Calculated properties

## monoclinic Li2CoSnS4 (lithium cobalt tin sulfide) (Pc, monoclinic)
r2SCAN and PBEsol+U results
static dielectric constant: 8.0

## AsSeS (C2/m)
r2SCAN with spin–orbit coupling results
remark: The undoped crystal's own electrons and holes change the coefficient by 10 μV/K or more up to 10¹⁹ per cm³ at 600 K and up to 10²⁰ at 900 K, and the second set's often at heavier doping and lower temperature too. Those values, of which some even have their sign reversed, hang on the gap, and on giving electrons and holes the same relaxation time. r2SCAN usually makes a gap too narrow. HSE06 gives these bands a gap of 0.69 eV
undoped conductivity over relaxation time (best conducting, 300 K): 0.0071 ×10¹⁸ per Ω m s
undoped conductivity over relaxation time (best conducting, 600 K): 0.61 ×10¹⁸ per Ω m s
undoped conductivity over relaxation time (best conducting, 900 K): 3.6 ×10¹⁸ per Ω m s
undoped conductivity over relaxation time (second, 300 K): 0.0040 ×10¹⁸ per Ω m s
undoped conductivity over relaxation time (second, 600 K): 0.31 ×10¹⁸ per Ω m s
undoped conductivity over relaxation time (second, 900 K): 1.6 ×10¹⁸ per Ω m s